Calculated properties

We ran transition-state theory on ωB97M-V//r2SCAN+rVV10 on the reaction MoOCl3* + H2 → MoHCl3(OH)* on amorphous SiO<sub>2</sub> with 4.1 OH per nm², carrying the product of O-H* + MoOCl<sub>4</sub> → O-MoOCl<sub>3</sub>* + HCl (surface cell area 1.45 nm², p = 10 Pa) (remark: not checked against measurements; one patch of a glass that a learned potential made; the product can fall back, so it assumes a further step that takes 1 s; the slab has a lower form; with estimated vibrations) and found that its log10 of the site-normalised net rate (s⁻¹) at 150 °C, parallel reactions not considered is -25.2, its log10 of the site-normalised net rate (s⁻¹) at 250 °C, parallel reactions not considered is -21.1, its log10 of the site-normalised net rate (s⁻¹) at 350 °C, parallel reactions not considered is -19.5 and its log10 of the site-normalised net rate (s⁻¹) at 450 °C, parallel reactions not considered is -18.4.